According to r2SCAN on HSE06 geometries, a complex of a Mn-on-Ga substitution and a Li-on-Ga substitution in hexagonal gallium nitride (charge 0, spin 1, about Cs symmetry, nucleus: Ga with 4 N at 1.92 to 2.03 Å, 3.19 Å from the atom with the most spin, mean of 2 alike) (remark: the isotropic part lacks core polarization; in a test radical the isotropic part was over 25% off the all-electron value) has a gallium-69 contact hyperfine constant of 28.7 MHz and a ⁶⁹Ga anisotropic hyperfine parameter b (A∥ = a + 2b) of 2.24 MHz. According to r2SCAN on HSE06 geometries, a complex of a Ti-on-Ga substitution and a Li-on-Ga substitution in β-gallium oxide (charge 0, spin 1/2, on the Ga site with 4 O at a mean 1.84 Å and the Ga site with 6 O at a mean 2.00 Å, about C1 symmetry, nucleus: Ga with 6 O at 1.92 to 2.08 Å, 2.01 Å from the atom with the most spin) (remark: the isotropic part lacks core polarization; in a test radical the isotropic part was over 25% off the all-electron value) has a gallium-69 contact hyperfine constant of -58.7 MHz and a ⁶⁹Ga anisotropic hyperfine parameter b (A∥ = a + 2b) of -0.57 MHz.